Q: What does r²SCAN, from the optical spectrum give for orthorhombic NbMoB3 (space group Cmcm, no. 63)?
A: The free-carrier plasma frequency ωp is 5.36 eV.

Task: estimate the r²SCAN, from the optical spectrum result for CdTaS2 (space group P63/mmc).
Answer: free-carrier plasma frequency ωp 4.01 eV